monoclinic C2H5F6N2Bi [P21/c, monoclinic], at the lattice parameters of C2H5F6N2Sb; r2SCAN+D3(BJ); mean nearest-neighbour (NN) spacing: 1.472 Å; ⟨dNN⟩ (Bi site, 6-fold coordination): 2.002 Å